Relaxed structures from a DFT study of a free-standing (-111) film of 6 cation layers cut from monoclinic (P21/c) HfO2; bare, doped with 2 Sm for Hf and 1 O vacancy per 44 Å² cell

They can include metastable forms, forms that only their symmetry keeps from distorting, and reference structures, such as a clean host or a free molecule. Many lattices were held, and may come from another functional. Learned potentials proposed many of the starting structures, and made any amorphous part.

A film (22 Hf, 47 O and 2 Sm atoms), relaxed in r2SCAN+rVV10:
71
Lattice="6.6928 0 0 3.2212 6.5086 0 0 0 32" pbc="T T F"
O 8.494 4.34 6.995
O 5.534 3.502 7.438
O 0.309 0.169 7.55
Hf 3.552 4.455 7.89
O 3.393 2.354 7.963
O 7.22 6.488 8.121
Hf 5.377 1.561 8.159
Hf 7.138 4.437 8.423
Hf 2.087 0.852 8.45
O 7.329 2.297 8.948
O 5.146 5.381 9.149
O 2.354 4.596 9.482
O 5.14 1.806 10.124
O 2.372 1.113 10.504
O 6.881 4.213 10.725
Hf 7.082 2.045 11.045
O 0.215 0.01 11.236
Hf 5.372 5.577 11.281
Hf 8.824 4.949 11.473
O 4.057 4.037 11.551
Hf 3.866 2.027 11.746
O 7.33 6.358 12.058
O 1.904 2.924 12.249
O 5.776 2.221 12.605
O 5.182 5.904 13.309
O 9.058 5.179 13.674
O 3.641 1.778 13.868
Hf 7.087 6.097 14.195
Hf 2.14 3.174 14.439
O 6.91 4.085 14.455
O 0.819 1.606 14.603
Hf 5.607 2.499 14.631
Hf 3.874 6.111 14.873
O 4.114 3.913 15.21
O 5.364 0.504 15.427
O 5.79 6.377 15.764
O 1.978 3.317 16.449
O 5.85 2.688 16.822
O 3.644 5.851 16.98
Hf 3.883 3.65 17.343
Hf 5.628 0.698 17.643
O 7.5 5.671 17.732
Hf 2.379 0.074 17.778
O 3.754 1.646 17.808
Hf 7.377 3.651 17.997
O 0.826 1.426 18.409
O 5.39 4.601 18.495
O 2.564 4.044 18.8
O 5.56 0.523 19.834
O 2.519 0.371 20.024
O 7.169 3.266 20.087
Hf 0.673 1.273 20.616
O 4.14 3.132 20.754
Sm 5.626 4.703 20.873
Sm 2.301 4.318 21.003
Hf 4.094 1.244 21.179
O 7.396 5.766 21.865
O 2.066 2.055 21.991
O 3.891 5.855 21.972
O 6.045 1.812 22.104
O 3.991 1.236 23.315
O 5.797 4.296 23.366
O 8.785 4.282 23.476
Hf 7.285 5.749 23.838
Hf 2.337 2.284 24.035
Hf 5.661 2.289 24.022
Hf 3.929 5.314 23.96
O 2.21 0.074 24.577
O 5.862 0.08 24.573
O 3.978 3.299 24.843
O 7.338 2.476 25.005

A film (22 Hf, 47 O and 2 Sm atoms), relaxed in r2SCAN+rVV10:
71
Lattice="6.6928 0 0 3.2212 6.5086 0 0 0 31.8" pbc="T T F"
O 8.494 4.291 6.976
O 5.531 3.459 7.42
O 0.307 0.129 7.532
Hf 3.549 4.414 7.874
O 3.391 2.318 7.965
Hf 5.374 1.518 8.141
O 7.212 6.446 8.082
Hf 2.085 0.809 8.433
Hf 7.136 4.396 8.403
O 7.327 2.255 8.932
O 5.145 5.34 9.132
O 2.346 4.576 9.461
O 5.14 1.745 10.108
O 2.37 1.064 10.488
O 6.88 4.169 10.707
Hf 7.08 1.999 11.029
O 3.438 6.475 11.239
Hf 5.369 5.529 11.264
O 4.051 3.988 11.513
Hf 8.821 4.902 11.457
Hf 3.864 1.98 11.729
O 7.326 6.31 12.049
O 1.902 2.878 12.231
O 5.771 2.193 12.583
O 5.182 5.83 13.3
O 9.055 5.121 13.658
O 3.641 1.724 13.85
Hf 7.085 6.042 14.184
Hf 2.138 3.12 14.429
O 6.908 4.034 14.472
O 0.81 1.547 14.571
Hf 5.603 2.445 14.612
Hf 3.88 6.05 14.859
O 4.111 3.858 15.196
O 5.37 0.439 15.41
O 5.789 6.366 15.753
O 1.987 3.235 16.436
O 5.797 2.609 16.799
O 3.656 5.765 16.989
Hf 3.867 3.562 17.347
Hf 5.666 0.618 17.622
O 7.496 5.602 17.687
Hf 5.586 6.495 17.787
Hf 7.329 3.589 17.988
O 3.822 1.567 18.071
O 0.86 1.475 18.351
O 5.353 4.513 18.495
O 2.532 3.799 18.815
O 5.798 0.245 19.699
O 2.319 0.106 19.923
O 7.006 3.427 20.108
Hf 0.699 1.305 20.595
Sm 4.077 1.401 20.782
Sm 2.296 4.573 20.889
Hf 5.655 4.802 20.922
O 4.222 3.54 21.036
O 7.27 5.831 21.727
O 2.056 2.204 21.812
O 4.042 5.998 21.901
O 6.081 1.789 22.01
O 5.822 4.357 23.12
O 3.968 1.32 23.245
O 8.798 4.411 23.308
Hf 7.278 5.871 23.727
Hf 2.358 2.432 23.846
Hf 5.657 2.357 23.867
Hf 3.951 5.41 23.875
O 2.243 0.079 24.529
O 5.872 0.16 24.461
O 4.001 3.436 24.697
O 7.357 2.557 24.824
